With r2SCAN, we obtain for a substitutional strontium impurity at the silicon site (Sr_Si) in 3C-silicon carbide (q = +2, 2 unpaired spins) an off-center displacement of Sr of 0.03 Å.
With r2SCAN, we obtain for a substitutional strontium impurity at the aluminum site (Sr_Al) in aluminum nitride (in the q = -1 charge state) an off-center displacement of Sr of 0.06 Å.